Computed values

PBEsol on HSE06 geometries gives an interstitial H atom (Hᵢ) in α-aluminium oxide (charge 0, spin 1/2, about S6 symmetry, nucleus: Al with 6 O at 1.89 to 1.97 Å and 1 H at 1.93 Å, 1.93 Å from the atom with the most spin, mean of 2 alike) (remark: this charge is never the stable one; the isotropic part lacks core polarization) a ²⁷Al isotropic hyperfine coupling constant of -16.2 MHz and a ²⁷Al dipolar hyperfine coupling b (A∥ = a_iso + 2b) of 3.12 MHz.
HSE06 gives C replacing Al (C_Al) in wurtzite aluminium nitride (charge +2, spin 1/2, about Cs symmetry, nucleus: Al with 4 N at 1.87 to 1.90 Å, 1.9 Å from the atom with the most spin) (remark: the isotropic part lacks core polarization) a ²⁷Al isotropic hyperfine coupling constant of -24.9 MHz and a ²⁷Al dipolar hyperfine coupling b (A∥ = a_iso + 2b) of 1.43 MHz.
HSE06 predicts that Al replacing Hf (Al_Hf) in ferroelectric orthorhombic hafnium dioxide (charge 0, spin 1/2, about C1 symmetry, nucleus: Al with 6 O at 1.91 to 2.01 Å, part of the defect, 1.97 Å from the atom with the most spin) (remark: a lower, rearranged state exists; the electron may be partly the host's own; the isotropic part lacks core polarization) has a ²⁷Al isotropic hyperfine coupling constant of -24.7 MHz and a ²⁷Al dipolar hyperfine coupling b (A∥ = a_iso + 2b) of 0.93 MHz.